According to DFT (PBEsol), Ga2NP (P3m1) has a volume of 15.5 Å³ per atom.
At the r²SCAN+rVV10 level, NbMoN2 (Pmm2) shows a density of states within about 0.2 eV of the Fermi level of 0.394 states/eV per atom and a mean Fermi velocity of 4.641 10⁵ m/s.